Computed values

Calculations on the gas-phase reaction SiMe2Cl2 → SiMeCl2 + Me with a collision-limit estimate on r²SCAN-D4//PBE0-D3(BJ) (remark: not checked against measurements) yield a log10 of an upper bound on the high-pressure rate constant in s⁻¹ at 200 °C of -20.8, a log10 of an upper bound on the high-pressure rate constant in s⁻¹ at 300 °C of -13.9 and a log10 of an upper bound on the high-pressure rate constant in s⁻¹ at 400 °C of -9.0.

Calculations on an O vacancy near the interface of HfO2/SiO2 on Si(001) (0.5 Å into the amorphous SiO2 from interface 2, the first interface of SiO2 with HfO2, at a site bonded to 2 Hf + 1 Si) with r²SCAN (remark: one site in one model; the defect moves or rebonds away from this site; the same calculation in HSE06 missed its lab check) yield a thermodynamic transition level ε(+2/0) relative to the Si valence band maximum of 0.67 eV.

With HISS, we obtain for O interstitial in amorphous InGaZnO4 (site of a peroxide dumbbell at defect charge 0, one O lying 1.91 Å from Ga and 2.13 Å from In, its partner 2.19 and 2.33 Å from two In atoms) (remark: a learned potential made the glass; not checked against measurements, and a related check on crystals missed; a single hole may be bound too weakly; one site in one model) a (0/-1) charge transition level below the CBM of 0.94 eV and a (0/-1) charge transition level above the VBM of 2.51 eV.

With TASK, we obtain for Al on In's site with added H near the interface of amorphous Al2O3 on bixbyite In2O3(001) (6.6 Å into the bixbyite In2O3 from interface 1) (remark: one site in one model; a metastable level in HSE06; its depth differs with its charge; the same calculation in HSE06 missed its lab check) a thermodynamic charge transition level ε(+3/+2) above the valence-band maximum of bixbyite In2O3 of 0.20 eV.